1. Ge2HfTiO6 [R3m], neutral O vacancy (site 1 of 2), 40-atom cell: r2SCANh+SOC calculated largest gap near E$_{F}$ 1.904 eV, calculated energy gap between occupied and unoccupied states 1.904 eV
2. MoSeTe$_{3}$W, neutral point defect Mo$_\text{W}$ in a sheet, 36 atoms/cell: DFT (r2SCAN) calculated largest gap near E$_{F}$ 1.173 eV, calculated energy gap between occupied and unoccupied states 1.173 eV
3. monoclinic Cu$_{2}$Ga$_{2}$STe$_{3}$ [C2, No. 5], point defect Hg$_\text{Cu}$, on 1 of 8 sublattice sites: DFT (r2SCAN) calculated largest gap near E$_{F}$ 0.513 eV, calculated energy gap between occupied and unoccupied states 0.000 eV
4. monoclinic AsIn$_{5}$P$_{2}$Sb$_{2}$ [Cm, No. 8], neutral point defect H$_\text{i}$, 30 atoms/cell: hybrid DFT (HSE06) calculated largest gap near E$_{F}$ 0.201 eV, calculated energy gap between occupied and unoccupied states 0.000 eV